Computed values

Task: estimate the r²SCAN result for a freestanding sheet of VSnSe4 [P2/m] (thickness 1 layer).
Answer: near-Fermi-level density of states (DOS, window half-width ≈ 0.2 eV) 0.363 states/eV per atom and spin polarisation of the electronic states near the Fermi level 62.40 %

Q: What does GGA-PBE give for a neutral Ag vacancy defect (v(Ag)) (site 3 of 3) in MgAg2 [C2/m] (supercell of 36 atoms, under silver-rich conditions)?
A: The formation energy E_f is 0.81 eV.

Task: estimate the GGA-PBE result for Au3Y3Se4S2 [R3].
Answer: ρ_calc 6.421 g/cm3, mean nearest-neighbour (NN) spacing 2.643 Å, a 7.807 Å, unit cell dimension c 18.19 Å, average bond length from S to its 4 closest atoms 2.637 Å and average bond length from Se to its 4 closest atoms 2.743 Å

Q: What does DFT-LDA give for the (0 0 1) surface of Sc5N4P [I4/m] (9.5 Å slab) (remark: doubtful: it includes the strain energy of another functional's geometry)?
A: The specific surface energy is 0.94 J m-2.

Q: What does DFT-LDA give for a neutral N vacancy in zinc-blende GaN [F-43m] (32-atom cell)?
A: The calculated largest gap near E_F is 2.510 eV and the calculated energy gap between occupied and unoccupied states is 0.000 eV.
Experiment gives undoped GaN (zincblende, F-43m) a band gap of 3.3 eV (0 K, direct).

Q: What does GGA-PBEsol give for ordered Cd0.5Zn0.5S [P3m1]?
A: The a is 3.940 Å and the unit cell dimension c is 6.534 Å.

Q: What does rev-vdW-DF2 give for a freestanding sheet of PbSnNF [Pmm2] (thickness 1 layer)?
A: The cleaving energy is 0.65 J m-2.

Task: estimate the GGA-PBEsol result for the (1 0 0) surface of MnAs [Pnma] (8.1 Å slab).
Answer: specific surface energy 2.03 J m-2

Q: What does GGA-PBE give for ordered CsCaBr2.5Cl0.5 [I4/mmm]?
A: The ρ_calc is 3.463 g/cm3, the mean nearest-neighbour (NN) spacing is 3.066 Å, the a is 8.178 Å, the unit cell dimension c is 11.20 Å, the average bond length from Br to its 2 closest atoms is 2.889 Å and the average bond length from Cl to its 2 closest atoms is 2.722 Å.

Q: What does GGA-PBE give for the (010) surface of Ta2AsP [Imm2] (6.8 Å film)?
A: The specific surface energy is 2.42 J m-2.

Task: estimate the GGA-PBE result for Sc3Al2GaN6 [C2/m].
Answer: bulk modulus K 213 GPa

Q: What does vdW-DF2 give for a freestanding sheet of ordered GaSe0.5S0.5 [P-3m1] (2 ML)?
A: The E_vac − E_VBM is 5.84 eV.